formula	system	functional	workfunction [eV]
C	2D form	DFT (PBE)	4.25